Calculated properties

formula, symmetry, system, method, remark, result
rhombohedral Au₃Na₂KSbP, R3m, "(0001) biaxial strain, ε∥ = +1.6%, ε⊥ = 0", PET-OMat-S (machine-learned potential), -, lowest Γ-point phonon frequency excluding acoustic modes (imaginary reported as negative) 32.89 cm^-1
VMo, P4/nmm, 2 + 2 superlattice, r2SCAN meta-GGA, -, "density of states N(E) averaged over approximately EF ± 0.4 eV 0.827 states/eV per atom; ħω_p (directional average) 7.265 eV; Drude plasma frequency for light polarized in the basal plane 7.354 eV; intraband plasma frequency ωp (E ∥ c) 7.084 eV; bulk resistivity × MFP, directional mean 6.448 10⁻¹⁶ Ω m²; in-plane ρ0 × λ (⊥ c) 6.211 10⁻¹⁶ Ω m²"
trigonal Cd₂Pt₃, P3̄m1, -, r²SCAN+SOC, -, density of states N(E) averaged over approximately EF ± 0.2 eV 0.550 states/eV per atom
tetragonal Au₂NiSc₃, P4/mmm, in the Sc₃NiZn₂ lattice, r²SCAN+rVV10, -, calculated Eg 0.00 eV
TaGeP, P4/nmm, -, DFT (PBEsol), -, volume per atom 15.6 Å3/atom
monoclinic PS₂, C2, -, DSH, -, calculated min. direct gap 3.403 eV
cubic AgAuNi₂, Fm3̄m, in the Ni₂AuSn lattice, BEEF-vdW, -, density of states N(E) averaged over approximately EF ± 0.2 eV 1.572 states/eV per atom; average band velocity magnitude at EF 1.688 10⁵ m/s; spin polarisation near the Fermi level -64.10 %; largest single-site spin moment (m_max) 0.264 μB
beta-Ti₄Bi₂O₁₁, -, uniaxially strained by +0.5% along [010], HSE06 hybrid DFT, without LO-TO splitting, highest Γ-point phonon frequency 917 cm^-1